DFT results

1. tetragonal AgFeAs (P4/nmm, no. 129), (001) surface, slab thickness = 12.0 Å: MACE-MPA-0 (machine-learned potential) surface energy γ 0.6 J m-2